Computed values

Calculations on a Si atom (bonded to 4 Si at 2.34 to 2.35 Å; 2.6 Å from the defect's centre; 8.7 Å into the Si from the interface) at interstitial H (charge -1; 8.4 Å into the Si from the interface) in a stack of SiO2 on (110)-oriented Si with HSE06 ΔSCF (remark: atoms' shifts narrowly missed their lab check; one small model of the interface; the frozen core made Si's shifts 12% too large in test molecules) yield a Si 2p core-level shift (CLS) referenced to the same atom in the defect-free cell of -0.56 eV.
Calculations on the Nb–Si complex (Nb_Hf–Si_Hf) in monoclinic hafnium(IV) oxide (P21/c) (charge +1, atom: Si with 4 O at 1.64 to 1.72 Å, part of the defect) with r2SCAN ΔSCF (remark: such values missed their lab check; the frozen core may make Si's shifts 10 to 20% too large) yield a Si 2p core-level binding energy shift relative to substitutional Si on the Hf site in charge state 0 of 0.13 eV, an initial-state contribution to the Si 2p core-level shift relative to substitutional Si on the Hf site in charge state 0 of 0.11 eV and a core-hole screening contribution to the Si 2p binding-energy shift with respect to substitutional Si_Hf with charge 0 of 0.02 eV.